Simulation summary

Crystal, Space group, Case, Functional, Remark, γ_surf [J m⁻²]
Cd2HfO4, P4122, (110) surface, r²SCAN, -, 1.0
PbLa₃Sb₄Se₄S₈, "P1, #1", (100)-oriented surface, r2SCAN+rVV10, -, 0.4
Sr4Mg2WTeO12, P-1, (11-1) surface, r2SCAN+rVV10, -, 1.6
Mg2AlO2(BO3), Pbam, (201) surface, r2SCAN+rVV10, may be polar, 1.8
ZrOs, Pm-3m, (110) surface, r²SCAN, -, 2.5
CsTaP2, C2/c, (010) surface, r²SCAN, -, 0.1
Fe₃Al₁₃, "R3c, #161", "(011̄2)-oriented surface, NSP calculation", r²SCAN, -, 1.4
KSn2I4Br, P21/c, (110) surface, r²SCAN, -, 0.1
Cu₂Sc₂O₅, "Pna2₁, #33", (203)-oriented surface, r2SCAN+U, may be polar, 1.3
3R-WS2, R3m, (11-20) surface, r2SCAN+D4, -, 2.2
Hf2TiSi2, P4/mbm, (201) surface, r²SCAN, -, 2.1
Ag₄PbMg₁₃In₂Te₂₀, "P1, #1", (011̄)-oriented surface, r2SCAN+rVV10, may be polar, 0.5
sodium aluminate, "Pna2₁, #33", (100)-oriented surface, r²SCAN, -, 1.4
Zr₂GaSi₃, "Pmma, #51", (001)-oriented surface, r²SCAN, -, 1.7
IrCu₂Zn, "C2/m, #12", (130)-oriented surface, r²SCAN, -, 1.8
NaY₃CuAu₃Si₄, "P6₃/mmc, #194", (101̄2)-oriented surface, GGA-PBEsol, -, 1.2